Simulation summary

* Ga2O3 (amorphous), Ga atom (bonded to 4 O; 3.96 Å from the defect) at an O vacancy (charge +2; the missing O was bonded to 3 Ga; nearest metals Ga at 1.7 Å, Ga at 2.1 Å, Ga at 2.8 Å, Ga at 3.1 Å and Ga at 3.6 Å): r2SCAN meta-GGA (remark: such values missed their lab check; a learned potential made the glass; includes a lasting rearrangement of the glass) C_Q(⁷¹Ga) 15.5 MHz, electric-field-gradient (EFG) asymmetry η 0.51